optB88-vdW//rev-vdW-DF2 gives Co(CO)2(NO) on Al/Co-terminated CoAl(110) (remark: the same calculation in rev-vdW-DF2 missed its lab check) a formation energy (against Co(s), CH4(g), H2O(g), NH3(g) and H2(g)) of 3.68 eV. optB88-vdW//rev-vdW-DF2 predicts that ring-C5 adsorbed on Ru(0001) (ring-C5: a ring of bare carbon atoms) (remark: the same calculation in rev-vdW-DF2 missed its lab check) has a formation energy (against CH4(g) and H2(g)) of 9.23 eV.